Simulation summary

Within MACE-MPA-0 (machine-learned potential), In4N3P [I-42m] is found to have an enthalpy of formation of 0.04 eV per atom.
ordered InTe0.5S0.5 [R3m] was studied in r2SCAN meta-GGA, where its N(E) within ~0.2 eV of EF equals 0.159 states/eV per atom and its ⟨vF⟩ equals 6.048 10⁵ m/s.
Within MACE-MPA-0+D3(BJ) (machine-learned potential), SrBaS2O8 [R-3] is found to have a C44 of 35.55 GPa, a Poisson's ratio (Hill) of 0.282, an isotropic aggregate VP of 4.319 km s⁻¹, a polycrystalline transverse sound velocity of 2.378 km s⁻¹ and a Debye temperature from elastic constants of 321.7 K.
Ag3Ti2 [C2/m] was studied in r2SCAN meta-GGA (remark: doubtful: two programs disagree under PBEsol), where its magnetic moment equals 0.66 μB per atom.
YRh2NiB [P4/mmm] (+1% uniaxial strain along [100]) was studied in r2SCAN meta-GGA, where its N(E) within ~0.2 eV of EF equals 0.061 states/eV per atom, its elastic strain energy equals 1.209 meV atom⁻¹ and its uniaxial tensile stress (negative in compression) equals 2.780 GPa.
BGaAlP3 [P3m1] was studied in MACE-MPA-0 (machine-learned potential) (remark: without LO-TO splitting), where its ω_max(Γ) equals 548 cm⁻¹.
Sc2AsSe [P4/mmm] was studied in WC+SOC, where its N(E) within ~0.2 eV of EF equals 0.413 states/eV per atom and its ⟨vF⟩ equals 5.987 10⁵ m/s.
B3NP2 [Imm2] (uniaxial strain ε = +3% along [010]) was studied in PBEsol0, where its theoretical band gap equals 1.99 eV.
Within MACE-MPA-0 (machine-learned potential), Al2Ag2Se2TeS [P1] is found to have a modulus of rigidity (Hill average) of 15.77 GPa, a Young's modulus (Voigt–Reuss–Hill average) of 42.27 GPa, a frequency of the highest optical mode at Γ in the computed cell of 372.7 cm⁻¹, an energy of mixing ΔE_mix (reference states: AgAlSeTe and AgAlSeS, both in space group Cc) of 14.93 meV atom⁻¹, a Poisson's ratio (Hill) of 0.340 and an isotropic aggregate VP of 3.723 km s⁻¹.
SnSc [Cmcm] was studied in r2SCAN+SOC, where its N(E) within ~0.2 eV of EF equals 0.549 states/eV per atom and its ⟨vF⟩ equals 4.504 10⁵ m/s.
Within DFT (PBEsol), HfTiSn2C4 [P3m1] (-1% biaxial strain in the (11-20) plane) is found to have a theoretical smallest direct gap of 1.137 eV.
Within DFT (PBEsol), ordered Na1.75Li0.25S [Pm] is found to have an electron band mass of 0.26 m_0.
Within r2SCAN meta-GGA, CdBeSSe [P3m1] is found to have a cell volume per atom of 21.0 Å³/atom.
TiMgTeO6 [P312] was studied in SevenNet-0 (machine-learned potential), where its enthalpy of formation equals -2.09 eV per atom.
Within DFT (PBEsol), Li2Ag2TiS4 [C222] (remark: without LO-TO splitting) is found to have an ω_max(Γ) of 425 cm⁻¹.
Ge3PbC4 [Pm] was studied in r2SCAN meta-GGA (remark: doubtful: the cell is unstable against strain in DFT), where its modulus of rigidity (Hill average) equals 27.50 GPa, its Young's modulus (Voigt–Reuss–Hill average) equals 72.84 GPa, its Poisson's ratio (Hill) equals 0.324, its isotropic aggregate VP equals 4.053 km s⁻¹, its polycrystalline transverse sound velocity equals 2.067 km s⁻¹ and its Debye temperature from elastic constants equals 278.0 K.
Within DFT (PBEsol), Na3AuO [Pm-3m] (+3% biaxial strain in the (001) plane) is found to have a cell volume per atom of 19.8 Å³/atom.
YScO3 [P2_1/m] was studied in r2SCAN meta-GGA, where its mean distance between the scandium site and the 7 closest atoms equals 2.308 Å.
TiHf3CN3 [Pmmm] was studied in r2SCAN meta-GGA, where its cell volume per atom equals 11.4 Å³/atom.
Sc8Zr2LiZn [I4/mmm] was studied in r2SCAN+SOC, where its enthalpy of formation equals -0.03 eV per atom.
Within r2SCAN+D3(BJ), carbon subsulfide (C3S2) [Cmce] (pressurized to 2 GPa) is found to have a cell volume per atom of 17.9 Å³/atom.
Al2GaInN4 [I-42m] (+1.2% (001) biaxial strain) was studied in PBEsol+D3(BJ), where its theoretical band gap equals 1.85 eV.
Sc3GeTe2 [Immm] was studied in N12, where its N(E) within ~0.2 eV of EF equals 0.396 states/eV per atom.
Within Stillinger-Weber (force field), Zn3HgSe2Te2 [P3m1] (uniaxial strain ε = +3% along [11-20]) is found to have an elastic strain energy of 4.557 meV atom⁻¹ and a uniaxial tensile stress (negative in compression) of 1.802 GPa.
Within rev-vdW-DF2, Fe5Co [Cmmm] is found to have a magnetic moment of 2.34 μB per atom.
Zn2Si [Fm-3m] was studied in PET-OMat-S (machine-learned potential), where its frequency of the highest optical mode at Γ in the computed cell equals 280.2 cm⁻¹.
Within HSE06 hybrid DFT, antifluorite magnesium germanide is found to have a theoretical band gap of 0.52 eV. When Mg2Ge (Fm-3m) is measured, the band gap is 0.57 eV.
Zn4Au4CdMgBa2 [C2/m] (lattice fixed to that of Ba2MgInAu4Zn4) was studied in DFT (PBEsol) (remark: without LO-TO splitting), where its ω_max(Γ) equals 222 cm⁻¹.
Within DFT (PBEsol), Zn4CdSe2Te3 [R3m] is found to have a cell volume per atom of 26.8 Å³/atom.
AlNiPdBa [R3m] was studied in BEEF-vdW, where its enthalpy of formation equals -0.50 eV per atom.
GaAlP2 [P-4m2] (+1% biaxial strain in the (001) plane) was studied in r2SCAN meta-GGA, where its perpendicular strain ε⊥ along the (001) normal equals -0.912 %.
B2 iron monosilicide was studied in DFT (PBEsol), where its cell volume per atom equals 10.2 Å³/atom.